Relaxed structures from a DFT study of one NH3 molecule in amorphous SiOₓ with x = 1.5 (modelled as Si44O66)

They can include metastable forms, forms that only their symmetry keeps from distorting, and reference structures, such as a clean host or a free molecule. Many lattices were held, and may come from another functional. Learned potentials proposed many of the starting structures, and made any amorphous part.

A cell of the film with one added NH3 (3 H, 1 N, 66 O and 44 Si atoms), relaxed in r2SCAN+rVV10:
114
Lattice="12.1691 0.0529 -0.1121 0.053 12.0625 -0.1557 -0.1116 -0.1557 11.8774" pbc="T T T"
Si 7.683 4.584 -0.12
O 2.276 6.081 0.072
O 0.712 0.67 0.162
O 2.817 11.141 0.304
O 3.116 1.652 0.65
O 5.555 7.323 0.701
Si 1.875 7.532 0.684
O 0.264 7.717 0.765
O 8.716 10.973 0.786
Si 2.097 0.46 1.009
Si 11.293 6.631 0.971
O 6.872 0.932 1.209
O 7.676 4.843 1.477
O 12.122 5.353 1.577
Si 7.887 11.922 1.79
O 10.198 7.135 2.05
O 2.489 7.663 2.187
Si 5.504 7.041 2.312
O 1.84 0.426 2.616
O 6.948 10.909 2.624
O 8.915 0.685 2.811
O 2.417 5.117 2.851
Si 7.296 5.615 2.868
Si 3.32 6.494 2.996
O 5.732 8.533 3.005
O 8.345 8.658 3.013
Si 0.781 5.128 3.071
Si 9.084 7.208 3.245
O 10.869 2.448 3.418
Si 7.007 9.482 3.381
O 0.506 6.491 3.927
Si 9.852 1.284 3.961
O 6.833 4.471 3.965
H 4.222 9.446 4.02
Si 12.078 3.354 4.068
Si 1.723 0.848 4.199
O 1.248 2.399 4.336
O 10.761 0.081 4.581
O 3.461 6.809 4.584
H 2.798 9.239 4.781
N 3.687 9.734 4.84
H 3.495 10.73 4.755
O 3.183 0.781 4.919
O 5.065 2.633 4.933
O 7.015 9.841 4.948
O 8.86 1.917 5.062
Si 6.025 3.915 5.266
O 0.785 8.759 5.292
Si 0.251 7.205 5.357
Si 10.089 7.158 5.371
Si 0.044 11.964 5.388
O 5.602 0.05 5.477
O 11.567 3.868 5.519
Si 4.55 1.265 5.65
O 5.123 5.128 5.847
O 9.661 5.671 5.943
Si 4.237 6.491 5.992
Si 6.347 10.82 6.072
O 5.229 7.724 6.344
O 9.466 8.346 6.31
O 7.077 3.36 6.367
Si 0.544 9.947 6.398
Si 8.397 2.433 6.521
O 1.119 6.442 6.493
Si 10.539 4.484 6.609
O 11.955 0.95 6.738
O 9.554 3.344 7.168
Si 5.111 9.171 7.177
O 1.915 10.287 7.207
O 4.375 1.466 7.263
O 11.628 9.448 7.372
O 9.365 10.77 7.385
O 8.171 1.174 7.494
Si 2.428 6.528 7.479
Si 10.019 9.282 7.534
Si 7.964 11.634 7.55
O 11.389 5.074 7.837
O 3.1 3.557 8.135
Si 2.992 9.471 8.137
O 1.986 1.14 8.202
Si 0.382 1.212 8.32
O 2.389 7.952 8.297
Si 3.342 1.981 8.401
O 12.073 2.712 8.709
Si 2.326 4.773 8.969
Si 0.065 4.245 9.105
O 7.731 8.017 9.116
Si 6.226 8.66 9.17
O 12.05 0.213 9.313
Si 9.305 8.222 9.473
O 3.032 10.139 9.631
O 9.965 6.78 9.78
Si 7.356 11.339 9.791
O 3.806 1.777 9.939
O 5.32 7.579 9.987
O 6.328 10.065 10.018
O 11.528 4.704 10.386
O 6.549 0.618 10.465
Si 12.053 11.704 10.663
O 9.473 9.134 10.822
O 0.637 10.212 10.764
Si 10.31 5.65 10.901
Si 3.323 5.202 11.037
O 6.53 5.394 10.981
Si 2.222 9.95 11.023
O 9.032 4.695 11.149
Si 5.285 6.439 11.13
Si 9.144 10.704 11.147
O 10.514 11.564 11.07
Si 4.059 2.187 11.508
O 7.213 2.883 11.521
O 2.426 8.459 11.576
Si 6.291 1.573 11.75
O 3.806 3.782 11.707

A cell of the film with one added NH3 (3 H, 1 N, 66 O and 44 Si atoms), relaxed in r2SCAN+rVV10:
114
Lattice="12.1691 0.0529 -0.1121 0.053 12.0625 -0.1557 -0.1116 -0.1557 11.8774" pbc="T T T"
Si 7.749 4.567 -0.049
O 2.342 6.046 0.078
O 0.785 0.642 0.165
O 2.884 11.104 0.296
O 3.191 1.612 0.639
Si 1.931 7.504 0.683
O 0.32 7.696 0.745
O 5.619 7.27 0.768
O 8.78 10.974 0.814
Si 2.17 0.422 1.009
Si 11.34 6.628 0.975
O 6.899 0.903 1.221
O 7.741 4.821 1.547
H 4.411 3.901 1.568
O 12.157 5.339 1.574
Si 7.932 11.911 1.816
O 10.251 7.147 2.051
O 2.527 7.648 2.185
H 5.645 3.157 2.382
Si 5.545 7.018 2.392
N 4.886 3.834 2.464
O 1.923 0.39 2.614
O 6.995 10.901 2.651
O 8.942 0.695 2.84
O 2.443 5.124 2.863
Si 7.357 5.606 2.938
Si 3.369 6.497 3.014
O 8.405 8.67 3.019
H 4.209 3.432 3.108
Si 0.812 5.126 3.071
O 5.781 8.523 3.056
Si 9.133 7.213 3.249
O 10.896 2.456 3.446
Si 7.053 9.468 3.402
O 0.526 6.49 3.914
Si 9.897 1.277 3.987
Si 12.134 3.343 4.067
O 7.099 4.492 4.132
Si 1.81 0.835 4.193
O 1.308 2.384 4.279
O 10.835 0.072 4.565
O 3.486 6.793 4.611
O 3.281 0.823 4.885
O 5.221 2.62 4.99
O 7.104 9.821 4.975
O 8.911 1.879 5.115
O 0.855 8.761 5.248
Si 6.165 3.921 5.34
Si 0.311 7.218 5.34
Si 10.157 7.152 5.372
Si 0.115 11.959 5.382
O 5.675 0.012 5.491
O 11.673 3.837 5.544
Si 4.642 1.245 5.653
O 5.218 5.134 5.859
O 9.758 5.647 5.928
Si 4.297 6.479 5.99
Si 6.44 10.802 6.09
O 5.258 7.754 6.313
O 9.538 8.312 6.354
Si 0.64 9.933 6.363
O 7.159 3.343 6.486
O 1.18 6.448 6.474
Si 8.484 2.414 6.58
Si 10.632 4.47 6.612
O 11.98 0.931 6.737
O 9.66 3.325 7.188
O 2.034 10.237 7.156
O 4.438 1.427 7.261
Si 5.221 9.133 7.252
O 11.728 9.443 7.355
O 9.452 10.744 7.399
Si 2.483 6.5 7.461
Si 10.123 9.263 7.549
O 8.273 1.15 7.555
Si 8.057 11.609 7.58
O 11.468 5.072 7.846
O 2.025 1.113 8.149
Si 3.061 9.427 8.138
O 3.175 3.511 8.183
Si 0.424 1.195 8.312
O 2.461 7.912 8.308
Si 3.391 1.924 8.387
O -0.03 2.645 8.827
Si 2.381 4.756 8.952
Si 0.124 4.229 9.117
O 7.818 8.043 9.133
Si 6.311 8.651 9.249
O -0.061 0.148 9.429
Si 9.399 8.213 9.498
O 3.089 10.111 9.623
O 10.009 6.748 9.793
Si 7.447 11.319 9.817
O 3.853 1.628 9.911
O 5.419 7.564 10.058
O 6.389 10.068 10.065
O 11.575 4.677 10.394
O 6.665 0.62 10.462
O 0.699 10.189 10.754
Si -0.048 11.632 10.777
Si 10.363 5.625 10.92
O 9.554 9.111 10.86
Si 3.374 5.198 11.003
O 6.594 5.364 11.037
Si 2.281 9.915 11.018
O 10.586 11.545 11.091
O 9.091 4.669 11.199
Si 5.355 6.41 11.192
Si 9.221 10.683 11.182
Si 4.108 2.112 11.449
O 7.267 2.868 11.59
O 3.808 3.711 11.564
O 2.483 8.42 11.559
Si 6.352 1.549 11.751

A cell of the film with one added NH3 (3 H, 1 N, 66 O and 44 Si atoms), relaxed in r2SCAN+rVV10:
114
Lattice="11.8016 -0.0292 0.0445 -0.0291 11.7264 -0.1155 0.044 -0.115 11.9625" pbc="T T T"
Si 2.723 10.8 -0.055
O 5.71 7.792 0.264
O 8.403 2.558 0.418
O 10.652 1.217 0.539
Si 2.455 7.65 0.479
Si 4.569 6.685 0.616
O 10.442 5.011 0.711
O 7.788 5.115 0.726
Si 7.218 3.583 0.806
Si 9.15 5.956 0.993
O 8.886 9.573 1.013
O 6.427 11.429 0.975
O 0.821 0.76 2.144
Si 11.03 0.922 2.075
O 4.802 6.105 2.15
Si 2.123 11.538 2.114
O 9.22 6.481 2.526
Si 9.16 10.108 2.51
Si 6.263 10.986 2.539
O 10.241 11.314 2.488
Si 1.493 7.671 2.637
O 5.375 9.595 2.601
O 11.725 7.201 2.719
O 3.373 0.659 2.91
O 10.575 2.212 2.952
Si 6.693 3.042 2.962
O 7.752 10.645 3.12
O 5.281 2.307 3.184
O 7.933 2.038 3.398
O 2.496 6.608 3.438
Si 10.265 7.353 3.417
O 9.768 8.903 3.417
Si 4.141 6.685 3.54
Si 4.824 0.816 3.621
Si 1.827 9.783 3.623
Si 4.711 8.889 3.918
O 6.707 4.302 3.999
Si 9.401 2.414 4.05
O 3.333 9.681 4.328
O 9.242 3.984 4.535
O 0.742 10.161 4.767
O 4.639 5.918 4.874
O 10.369 6.803 4.923
O 4.672 0.715 5.232
Si 7.771 4.318 5.197
O 5.73 9.065 5.168
O 11.174 0.427 5.852
Si 9.77 1.199 5.94
O 8.539 0.128 6.038
O 7.757 5.727 5.966
Si 0.348 10.953 6.145
O 7.483 3.146 6.316
Si 4.312 5.681 6.436
H 2.325 8.46 6.402
Si 10.689 6.556 6.496
O 2.703 5.847 6.58
O 0.055 5.455 6.673
Si 6.086 9.619 6.662
Si 4.294 0.436 6.788
O 4.783 4.18 6.811
O 9.3 9.511 6.9
Si 8.121 10.627 6.9
O 11.345 7.904 7.109
O 4.976 10.753 7.131
N 2.248 9.096 7.194
O 9.702 2.163 7.282
Si 2.028 0.369 7.401
Si 8.583 5.953 7.377
Si 10.862 9.437 7.427
H 3.182 9.463 7.379
O 1.461 1.924 7.526
Si 1.455 5.349 7.508
O 5.062 6.702 7.457
O 4.886 1.68 7.688
Si 8.35 2.983 7.699
Si 4.372 3.192 8.045
H 2 8.51 7.991
Si 6.169 7.732 8.08
O 8.648 4.515 8.184
O 7.665 7.037 8.171
Si 2.046 3.237 8.354
O 8.003 11.208 8.419
O 7.564 2.118 8.821
O 1.481 6.415 8.754
O 2.086 11.505 8.827
O 5.078 3.787 9.39
Si 7.777 0.683 9.571
O 5.848 8.148 9.623
Si 10.996 9.515 9.741
Si 0.659 6.745 10.105
O 0.11 8.25 10.087
O 11.297 5.582 10.265
O 11.727 10.854 10.313
Si 1.404 11.577 10.299
O 6.518 0.28 10.501
O 9.127 0.794 10.454
O 9.559 9.3 10.455
Si 1.891 2.915 10.695
O 10.38 3.102 10.735
O 1.313 1.41 10.865
Si 4.79 3.849 10.984
Si 6.398 8.669 11.087
O 3.403 3.064 11.307
Si 11.217 4.357 11.335
O 1.644 6.643 11.375
Si 9.675 1.86 11.521
O 4.7 5.381 11.48
Si 5.855 10.953 11.46
O 4.257 11.219 11.501
O 0.92 3.871 11.597
Si 8.686 8.59 11.619
O 6.04 3.187 11.748
O 9.236 7.085 11.921
O 2.727 9.048 11.862

A cell of the film with one added NH3 (3 H, 1 N, 66 O and 44 Si atoms), relaxed in r2SCAN+rVV10:
114
Lattice="11.8016 -0.0292 0.0445 -0.0291 11.7264 -0.1155 0.044 -0.115 11.9625" pbc="T T T"
O 2.67 9.163 -0.074
O 9.17 7.201 -0.035
Si 2.703 10.798 -0.046
O 5.677 7.795 0.262
O 8.378 2.544 0.444
O 10.649 1.233 0.54
Si 2.432 7.641 0.476
Si 4.544 6.679 0.614
O 10.431 5.007 0.71
O 7.776 5.107 0.73
Si 7.194 3.579 0.816
Si 9.138 5.953 0.993
O 8.882 9.588 1.004
O 6.398 11.432 0.971
Si 11.017 0.935 2.077
Si 2.106 11.538 2.13
O 0.805 0.766 2.167
O 4.785 6.11 2.152
O 9.21 6.484 2.524
Si 9.143 10.12 2.503
Si 6.24 10.987 2.534
O 10.216 11.335 2.494
Si 1.484 7.664 2.639
O 5.345 9.602 2.611
O 11.714 7.203 2.717
O 3.353 0.672 2.923
O 10.567 2.23 2.953
Si 6.673 3.059 2.983
O 7.73 10.648 3.112
O 5.26 2.323 3.228
O 7.917 2.054 3.41
O 2.477 6.584 3.438
Si 10.252 7.365 3.41
O 9.758 8.916 3.405
Si 4.124 6.684 3.545
Si 4.809 0.818 3.634
Si 1.819 9.771 3.643
Si 4.691 8.892 3.934
Si 9.388 2.439 4.045
O 6.704 4.32 4.018
O 3.32 9.691 4.352
O 9.243 4.008 4.525
H 1.61 4.304 4.517
H 2.749 3.138 4.557
O 0.735 10.129 4.805
O 4.635 5.908 4.865
O 10.357 6.829 4.919
H 1.207 2.786 4.978
N 1.933 3.499 5.055
O 4.638 0.711 5.242
Si 7.78 4.345 5.208
O 5.722 9.063 5.173
O 11.212 0.509 5.821
Si 9.773 1.235 5.935
O 8.584 0.123 6.017
O 7.788 5.752 5.979
Si 0.313 10.996 6.122
O 7.502 3.171 6.327
Si 4.339 5.701 6.442
Si 10.725 6.596 6.484
O 0.094 5.498 6.614
O 2.756 5.945 6.636
Si 6.08 9.627 6.664
Si 4.297 0.432 6.809
O 4.803 4.195 6.815
O 9.28 9.511 6.897
Si 8.112 10.642 6.884
O 11.381 7.96 7.071
O 4.982 10.759 7.141
O 9.708 2.174 7.289
Si 2.039 0.339 7.43
Si 8.625 5.98 7.386
O 5.147 6.701 7.435
Si 10.835 9.46 7.432
Si 1.485 5.363 7.471
O 1.435 1.864 7.608
O 4.896 1.687 7.685
Si 8.363 3.008 7.715
Si 4.365 3.2 8.03
Si 6.214 7.746 8.08
O 8.68 4.537 8.19
O 7.72 7.071 8.183
Si 2.04 3.245 8.313
O 7.998 11.242 8.395
O 1.45 6.392 8.748
O 7.575 2.144 8.837
O 2.031 11.347 8.802
O 5.059 3.78 9.392
Si 7.762 0.695 9.571
O 5.867 8.145 9.621
Si 10.963 9.505 9.749
Si 0.637 6.735 10.088
O 0.058 8.231 10.084
O 11.271 5.573 10.264
O 11.692 10.836 10.344
Si 1.38 11.536 10.288
O 9.514 9.296 10.44
O 6.495 0.279 10.486
O 9.099 0.782 10.475
Si 1.878 2.909 10.652
O 10.331 3.104 10.734
O 1.321 1.387 10.781
Si 4.768 3.838 10.983
Si 6.379 8.67 11.093
O 3.379 3.054 11.301
Si 11.194 4.348 11.326
O 1.613 6.647 11.371
Si 9.648 1.859 11.531
O 4.684 5.369 11.487
Si 5.83 10.956 11.452
O 4.233 11.225 11.5
O 0.889 3.833 11.575
Si 8.662 8.59 11.623
O 6.017 3.178 11.757

A cell of the film with one added NH3 (3 H, 1 N, 66 O and 44 Si atoms), relaxed in r2SCAN+rVV10:
114
Lattice="11.8016 -0.0292 0.0445 -0.0291 11.7264 -0.1155 0.044 -0.115 11.9625" pbc="T T T"
Si 2.72 10.804 -0.044
O 5.711 7.747 0.308
O 8.417 2.57 0.443
O 10.672 1.225 0.547
Si 2.435 7.661 0.477
Si 4.524 6.659 0.616
O 10.466 5 0.696
O 7.802 5.122 0.736
Si 7.221 3.59 0.809
Si 9.182 5.947 0.978
O 8.884 9.566 1.009
O 6.425 11.465 0.956
Si 11.04 0.921 2.084
O 4.718 6.046 2.141
Si 2.141 11.522 2.148
O 0.82 0.724 2.172
O 9.25 6.471 2.512
H 6.831 7.352 2.512
Si 9.139 10.125 2.499
Si 6.227 11.016 2.518
O 10.217 11.327 2.494
Si 1.496 7.68 2.642
O 5.305 9.666 2.555
O 11.709 7.275 2.685
O 3.365 0.695 2.929
O 10.588 2.216 2.955
Si 6.688 3.06 2.971
O 7.718 10.638 3.101
O 5.279 2.338 3.232
O 7.937 2.061 3.398
O 2.406 6.528 3.424
Si 10.269 7.374 3.406
O 9.708 8.908 3.424
Si 4.045 6.664 3.527
N 6.703 7.637 3.482
Si 4.818 0.836 3.643
H 7.447 8.289 3.728
Si 1.922 9.75 3.663
Si 4.827 8.79 3.879
Si 9.409 2.421 4.045
O 6.738 4.332 4
H 6.836 6.805 4.061
O 3.417 9.637 4.32
O 9.264 3.985 4.549
O 4.607 5.9 4.849
O 0.816 10.115 4.816
O 10.368 6.822 4.912
Si 7.792 4.31 5.21
O 5.68 9.13 5.237
O 4.677 0.714 5.255
O 11.19 0.449 5.819
Si 9.767 1.201 5.93
O 8.556 0.113 6.017
O 7.774 5.733 5.96
Si 0.339 10.974 6.115
O 7.493 3.145 6.326
Si 4.305 5.697 6.421
Si 10.703 6.584 6.487
O 2.701 5.857 6.579
O 0.052 5.471 6.665
Si 6.051 9.651 6.716
Si 4.308 0.449 6.815
O 4.791 4.201 6.804
O 9.29 9.498 6.865
Si 8.114 10.627 6.895
O 11.372 7.936 7.083
O 4.994 10.805 7.223
O 9.709 2.156 7.277
Si 2.044 0.362 7.41
Si 8.595 5.971 7.38
O 5.074 6.717 7.429
Si 10.841 9.449 7.418
O 1.46 1.905 7.549
Si 1.454 5.37 7.502
O 4.892 1.709 7.694
Si 8.364 2.984 7.709
Si 4.372 3.218 8.035
Si 6.159 7.739 8.099
O 8.665 4.523 8.175
O 7.664 7.047 8.166
Si 2.044 3.249 8.339
O 8.075 11.226 8.41
O 7.586 2.12 8.837
O 1.483 6.42 8.752
O 2.039 11.4 8.797
O 5.081 3.803 9.383
Si 7.792 0.675 9.575
O 5.841 8.093 9.661
Si 10.962 9.513 9.738
Si 0.648 6.749 10.091
O 0.05 8.233 10.074
O 11.303 5.562 10.244
O 11.704 10.837 10.328
Si 1.392 11.542 10.288
O 9.516 9.307 10.44
O 6.517 0.237 10.467
O 9.117 0.784 10.492
Si 1.904 2.899 10.67
O 10.38 3.091 10.73
O 1.32 1.392 10.796
Si 4.79 3.839 10.975
Si 6.376 8.637 11.12
O 3.416 3.025 11.289
Si 11.234 4.342 11.315
O 1.609 6.661 11.379
Si 9.68 1.86 11.537
O 4.666 5.366 11.472
Si 5.845 10.944 11.455
O 4.25 11.224 11.49
O 0.933 3.846 11.581
Si 8.673 8.58 11.616
O 6.055 3.197 11.736
O 9.251 7.083 11.914
O 2.726 9.053 11.859

A cell of the film with one added NH3 (3 H, 1 N, 66 O and 44 Si atoms), relaxed in r2SCAN+rVV10:
114
Lattice="11.8016 -0.0292 0.0445 -0.0291 11.7264 -0.1155 0.044 -0.115 11.9625" pbc="T T T"
O 2.694 9.17 -0.074
Si 2.723 10.805 -0.045
O 5.691 7.778 0.259
O 10.665 1.106 0.439
O 8.415 2.5 0.379
Si 2.454 7.654 0.491
Si 4.556 6.669 0.619
O 10.476 5.013 0.707
O 7.826 5.07 0.714
Si 7.252 3.536 0.815
Si 9.167 5.94 0.981
O 8.853 9.528 1.035
O 6.426 11.419 0.977
Si 10.991 0.893 2.001
Si 2.106 11.558 2.128
O 0.79 0.77 2.158
O 4.787 6.101 2.156
O 9.234 6.478 2.511
Si 9.143 10.093 2.517
Si 6.251 10.968 2.538
O 10.239 11.283 2.461
Si 1.495 7.678 2.647
O 5.366 9.576 2.595
O 10.477 2.223 2.746
O 11.727 7.207 2.72
O 3.357 0.697 2.914
Si 6.775 3.029 2.992
O 7.739 10.64 3.128
O 5.356 2.279 3.18
O 2.477 6.589 3.442
Si 10.264 7.353 3.417
O 9.757 8.898 3.436
O 8.043 2.136 3.496
Si 4.124 6.678 3.545
Si 4.827 0.817 3.615
Si 1.828 9.787 3.643
Si 4.697 8.883 3.918
O 6.688 4.332 3.983
Si 9.598 2.554 4.087
H 0.151 3.954 4.079
O 3.337 9.703 4.331
O 9.242 4.109 4.556
H 0.545 2.473 4.68
N 11.664 3.198 4.78
O 0.758 10.126 4.824
O 4.628 5.917 4.878
O 10.391 6.796 4.921
O 4.65 0.734 5.226
Si 7.748 4.355 5.185
O 5.721 9.043 5.162
H 11.708 3.609 5.713
O 11.171 0.455 5.863
Si 9.748 1.231 5.91
O 8.536 0.141 5.996
O 7.713 5.758 5.98
Si 0.312 10.976 6.145
O 7.475 3.177 6.305
Si 4.316 5.692 6.444
Si 10.681 6.582 6.505
O 2.705 5.852 6.587
Si 6.07 9.619 6.649
O 0.053 5.48 6.711
Si 4.302 0.439 6.784
O 4.788 4.192 6.824
O 9.286 9.532 6.874
Si 8.097 10.644 6.854
O 11.347 7.935 7.101
O 4.972 10.758 7.114
O 9.685 2.173 7.274
Si 2.044 0.37 7.402
Si 8.564 5.972 7.374
Si 10.825 9.449 7.444
O 1.465 1.924 7.527
Si 1.47 5.385 7.536
O 5.066 6.712 7.46
O 4.887 1.683 7.688
Si 8.334 3.002 7.686
Si 4.383 3.196 8.052
Si 6.166 7.748 8.082
O 8.648 4.532 8.177
O 7.668 7.061 8.186
Si 2.057 3.248 8.359
O 7.951 11.224 8.371
O 7.538 2.136 8.802
O 1.505 6.442 8.775
O 2.061 11.428 8.794
O 5.085 3.773 9.406
Si 7.755 0.692 9.537
O 5.835 8.157 9.623
Si 10.958 9.507 9.757
Si 0.654 6.749 10.112
O 0.045 8.228 10.097
O 11.325 5.548 10.25
O 11.724 10.831 10.31
Si 1.404 11.543 10.283
O 9.135 0.791 10.37
O 6.522 0.28 10.5
O 9.522 9.322 10.476
Si 1.908 2.896 10.692
O 10.402 3.083 10.732
O 1.33 1.387 10.81
Si 4.803 3.823 11.002
Si 6.379 8.664 11.091
O 3.417 3.024 11.311
Si 11.238 4.336 11.332
O 1.616 6.661 11.399
Si 9.688 1.818 11.472
O 4.686 5.353 11.498
Si 5.852 10.956 11.46
O 4.254 11.235 11.513
O 0.938 3.839 11.607
Si 8.661 8.57 11.627
O 6.051 3.167 11.771
O 9.23 7.066 11.902

A cell of the film with one added NH3 (3 H, 1 N, 66 O and 44 Si atoms), relaxed in r2SCAN+rVV10:
114
Lattice="11.8016 -0.0292 0.0445 -0.0291 11.7264 -0.1155 0.044 -0.115 11.9625" pbc="T T T"
O 2.735 9.211 -0.065
Si 2.796 10.847 -0.049
O 5.799 7.794 0.225
O 8.454 2.5 0.365
Si 2.52 7.667 0.436
O 10.766 1.225 0.512
O 10.532 4.992 0.647
Si 4.638 6.707 0.572
O 7.869 5.055 0.692
Si 7.275 3.535 0.761
Si 9.223 5.92 0.928
H 3.468 2.116 0.969
O 8.905 9.504 0.956
O 6.453 11.372 0.975
H 1.844 2.363 1.068
N 2.646 1.965 1.556
Si 10.994 0.88 2.077
O 4.871 6.101 2.096
Si 2.268 0.011 2.22
O 0.72 0.592 2.334
H 2.786 2.521 2.401
O 10.072 11.349 2.435
O 9.287 6.457 2.454
Si 9.142 10.035 2.459
Si 6.265 10.891 2.526
O -0.009 7.18 2.613
Si 1.556 7.654 2.584
O 5.3 9.559 2.566
O 10.56 2.218 2.897
Si 6.709 2.971 2.92
O 5.295 2.199 3.092
O 7.719 10.455 3.111
Si 10.336 7.324 3.347
O 9.852 8.876 3.343
O 3.409 0.455 3.363
O 7.939 1.969 3.379
O 2.549 6.551 3.358
Si 4.187 6.663 3.489
Si 1.891 9.81 3.505
Si 4.955 0.731 3.735
Si 4.694 8.861 3.922
Si 9.405 2.388 4.014
O 6.691 4.206 3.987
O 3.315 9.603 4.367
O 9.234 3.956 4.484
O 0.763 10.131 4.665
O 4.717 5.872 4.797
O 10.41 6.784 4.858
O 5.75 9.08 5.138
Si 7.773 4.273 5.173
O 5.049 0.749 5.351
O 11.257 0.463 5.811
Si 9.824 1.192 5.903
O 7.788 5.691 5.927
O 8.621 0.096 5.998
Si 0.403 10.955 6.016
O 7.528 3.112 6.313
Si 4.391 5.65 6.358
Si 10.755 6.56 6.426
O 2.785 5.832 6.488
O 0.122 5.457 6.584
Si 6.14 9.587 6.64
O 4.855 4.135 6.716
Si 4.459 0.414 6.832
O 9.369 9.494 6.857
Si 8.18 10.601 6.861
O 11.429 7.909 7.029
O 9.769 2.15 7.245
O 5.074 10.719 7.199
Si 2.154 0.323 7.301
Si 8.649 5.938 7.317
O 1.587 1.879 7.413
Si 1.529 5.355 7.403
O 5.147 6.648 7.394
Si 10.934 9.434 7.366
Si 8.422 2.97 7.681
O 4.965 1.662 7.782
Si 4.465 3.202 7.997
Si 6.233 7.693 8.028
O 8.735 4.506 8.136
O 7.739 7.016 8.125
Si 2.124 3.235 8.206
O 8.069 11.198 8.378
O 1.569 6.379 8.672
O 2.123 11.392 8.707
O 7.666 2.11 8.827
O 5.196 3.871 9.297
Si 7.875 0.659 9.552
O 5.901 8.107 9.571
Si 11.076 9.499 9.686
Si 0.763 6.734 10.022
O 0.178 8.224 10.005
O 11.403 5.562 10.203
O 0.013 10.859 10.225
Si 1.502 11.536 10.212
O 9.239 0.75 10.419
O 9.644 9.28 10.41
O 6.632 0.267 10.506
Si 1.962 2.924 10.513
O 1.433 1.401 10.696
O 10.444 3.082 10.69
Si 4.886 3.898 10.884
Si 6.464 8.651 11.019
O 3.483 3.099 11.122
Si 11.298 4.339 11.265
O 1.76 6.662 11.284
O 4.776 5.403 11.431
Si 5.923 10.932 11.43
O 4.333 11.246 11.45
Si 9.761 1.832 11.486
O 1.006 3.822 11.502
Si 8.746 8.547 11.541
O 6.082 3.184 11.698
O 9.281 7.032 11.835

A cell of the film with one added NH3 (3 H, 1 N, 66 O and 44 Si atoms), relaxed in r2SCAN+rVV10:
114
Lattice="11.8016 -0.0292 0.0445 -0.0291 11.7264 -0.1155 0.044 -0.115 11.9625" pbc="T T T"
O 9.292 7.269 -0.021
Si 2.582 10.612 -0.044
N 4.743 1.072 0.073
H 5.379 1.87 0.121
O 1.977 9.111 0.077
O 5.694 7.935 0.311
O 8.305 2.624 0.39
Si 2.272 7.574 0.53
O 10.607 1.291 0.572
Si 4.518 6.869 0.59
O 10.432 5.023 0.691
O 7.8 5.232 0.729
Si 7.204 3.728 0.817
H 4.219 1.06 0.954
Si 9.19 6.028 0.998
O 8.948 9.615 1.04
O 6.446 11.327 1.011
O 0.836 0.767 2.123
Si 11.042 0.963 2.09
O 4.725 6.192 2.102
Si 2.117 11.507 2.111
O 9.226 6.517 2.542
Si 9.195 10.136 2.538
O 10.251 11.369 2.532
Si 6.293 10.933 2.573
Si 1.488 7.569 2.724
O 5.397 9.561 2.681
O 3.421 0.625 2.848
O 11.723 7.134 2.864
O 10.63 2.259 2.985
Si 6.713 3.064 2.956
O 5.321 2.264 3.103
O 7.782 10.634 3.171
O 7.976 2.075 3.348
O 9.82 8.937 3.442
Si 10.246 7.37 3.477
Si 4.858 0.791 3.623
O 2.493 6.545 3.551
Si 4.133 6.693 3.559
Si 1.836 9.744 3.642
Si 9.422 2.449 4.05
O 6.689 4.274 4.046
Si 4.696 8.882 3.984
O 3.332 9.712 4.367
O 9.238 4.007 4.553
O 0.749 10.117 4.797
O 4.7 5.93 4.87
O 10.264 6.829 4.987
O 4.657 0.785 5.23
Si 7.767 4.314 5.235
O 5.707 9.028 5.24
O 11.198 0.468 5.839
Si 9.771 1.218 5.934
O 8.565 0.123 6.005
O 7.758 5.714 6.015
Si 0.33 10.977 6.12
O 7.498 3.128 6.34
Si 4.357 5.718 6.435
Si 10.695 6.575 6.528
O 0.085 5.488 6.635
O 2.75 5.893 6.587
Si 6.095 9.624 6.708
Si 4.328 0.467 6.793
O 4.802 4.199 6.782
O 9.318 9.501 6.847
Si 8.142 10.624 6.875
O 11.384 7.928 7.104
O 5.026 10.807 7.133
O 9.716 2.157 7.291
Si 2.069 0.367 7.382
Si 8.598 5.947 7.42
Si 10.855 9.443 7.431
O 1.478 1.91 7.516
Si 1.482 5.39 7.477
O 5.115 6.711 7.473
O 4.898 1.717 7.706
Si 8.362 2.97 7.727
Si 4.383 3.237 8.025
Si 6.201 7.747 8.136
O 8.655 4.5 8.217
O 7.701 7.048 8.205
Si 2.047 3.261 8.301
O 8.1 11.215 8.391
O 7.578 2.095 8.838
O 1.482 6.395 8.763
O 2.109 11.437 8.783
O 5.083 3.885 9.357
Si 7.755 0.637 9.568
O 5.897 8.14 9.675
Si 10.992 9.527 9.743
Si 0.614 6.721 10.085
O 0.066 8.226 10.059
O 11.239 5.556 10.201
O 11.738 10.888 10.265
Si 1.441 11.555 10.265
O 6.442 0.208 10.388
O 9.045 0.758 10.539
O 9.566 9.366 10.474
Si 1.878 2.972 10.634
O 10.287 3.101 10.713
O 1.498 1.401 10.825
Si 4.756 4.089 10.927
Si 6.428 8.788 11.113
H 4.121 1.203 11.304
O 3.372 3.286 11.255
Si 11.151 4.351 11.29
O 4.646 5.617 11.382
O 1.543 6.528 11.395
Si 9.595 1.878 11.541
O 0.837 3.817 11.547
O 4.184 10.346 11.476
Si 5.718 11.021 11.499
Si 8.705 8.638 11.644
O 5.989 3.447 11.761
